First-principles data

hydroxylated m-HfO<sub>2</sub>(-111) with terminal and bridging OH coverages of 2.3 and 2.3 nm⁻², Ga atom (in C4H12GaN2; bonded to 2 N, and to 2 O of the surface) of the adsorbed product of the step O-H* + Ga(NMe2)3 → O-Ga(NMe2)2* + HNMe2, coverage 0.76 per nm² by r2SCAN+rVV10 (remark: the product may have lower forms) → distance from Ga to its nearest bonded N neighbour 1.90 Å, longest Ga–N bond 1.93 Å, smallest r(Ga–O) to a substrate atom 1.82 Å, largest Ga(adsorbate)–O(surface) bond distance 1.93 Å, height relative to the topmost heavy atom of the surface before adsorption 0.4 Å